Crystal, Symmetry, Theory, DOS near E_F (about ±0.4 eV) [states/eV per atom], Spin polarization P close to the Fermi level [%], Maximum local spin moment [μ_B]
orthorhombic RhPt₂ZnO₆, No. 65, hybrid DFT (HSE06), 0.096, -61.41, 0.319